* cubic SbH3 (P2_13): r2SCAN+D4 formation energy 0.25 eV atom⁻¹